formula	space group	case	theory	remark	result	measured
Ba2SrNa	Pmmm	-	TM	-	average DOS within approximately ±0.2 eV of the Fermi level 1.163 states/eV per atom; mean Fermi velocity ⟨vF⟩ 2.821 10⁵ m/s	-
Au6TaNbS8	P-4m2	-	AM05	-	cell volume per atom 25.3 Å3/atom	-
cupric oxide	P4_2/mmc, #131	-	DFT (r2SCAN)	-	bulk modulus K 163 GPa	-
aluminum diboride	P6/mmm, #191	-	DFT (r2SCAN)	-	formation enthalpy -0.04 eV per atom	formation enthalpy = -0.2313 eV/atom (298 K)
Nb3Co2Cu	P-3m1	+2% uniaxial strain along [11-20]	MACE-MPA-0 (machine-learned potential)	-	E_strained − E_unstrained 2.647 meV/atom; longitudinal stress in uniaxial tension (+) or compression (−) 2.943 GPa	-
Ni4ZnCuAl2	Cmmm	-	DFT (r2SCAN)	without LO-TO splitting	ω_max(Γ) 354 cm^-1	-
Fe4AlGaB4	C2/m, #12	-	hybrid DFT (HSE06)	-	magnetic moment per atom 0.66 μB per atom	-
VCoSi	P63mc	-	DFT (LDA)	-	average DOS within approximately ±0.2 eV of the Fermi level 0.319 states/eV per atom	-